a-InGaO (In:Ga = 1:5), hydroxyl's H at interstitial H (charge -1; with two electrons trapped on metals)
functional: LAK on r2SCAN geometries
remark: such values missed their lab check, which had only other elements; a learned potential made the glass; some sites may ionize in a larger cell; some sites aren't minima in HSE06; most sites include a lasting rearrangement of the glass; most sites are probably less stable than at charge +1
size of the quadrupole coupling C_Q of ²H (mean over 33 sites): 0.247 MHz
size of the quadrupole coupling C_Q of ²H (lowest of 33 sites): 0.150 MHz
size of the quadrupole coupling C_Q of ²H (highest of 33 sites): 0.310 MHz
scatter (1σ) of the size of the quadrupole coupling C_Q of ²H (over 33 sites): 0.041 MHz
size of the quadrupole coupling C_Q of ²H (mean over the 11 sites where its O is bonded to 2 Ga): 0.238 MHz
size of the quadrupole coupling C_Q of ²H (mean over the 4 sites where its O is bonded to 3 Ga): 0.267 MHz

a-InZnO (In:Zn = 5:1), hydroxyl's H at interstitial H (charge +1)
functional: LAK on r2SCAN geometries
remark: such values missed their lab check, which had only other elements; a learned potential made the glass; some sites include a lasting rearrangement of the glass
size of the quadrupole coupling C_Q of ²H (mean over 28 sites): 0.228 MHz
size of the quadrupole coupling C_Q of ²H (lowest of 28 sites): 0.134 MHz
size of the quadrupole coupling C_Q of ²H (highest of 28 sites): 0.309 MHz
scatter (1σ) of the size of the quadrupole coupling C_Q of ²H (over 28 sites): 0.049 MHz
size of the quadrupole coupling C_Q of ²H (mean over the 6 sites where its O is bonded to 2 In and 1 Zn): 0.237 MHz
size of the quadrupole coupling C_Q of ²H (mean over the 17 sites where its O is bonded to 3 In): 0.221 MHz

amorphous In-Ga-Zn oxide (In:Ga:Zn = 1:3:6), hydroxyl's H at interstitial H (charge +1)
functional: LAK on r2SCAN geometries
remark: such values missed their lab check, which had only other elements; a learned potential made the glass; some sites aren't minima in HSE06; some sites include a lasting rearrangement of the glass
size of the quadrupole coupling C_Q of ²H (mean over the 3 sites where its O is bonded to 1 In and 1 Zn): 0.259 MHz
size of the quadrupole coupling C_Q of ²H (mean over the 6 sites where its O is bonded to 1 In and 2 Zn): 0.216 MHz
size of the quadrupole coupling C_Q of ²H (mean over the 8 sites where its O is bonded to 3 Zn): 0.213 MHz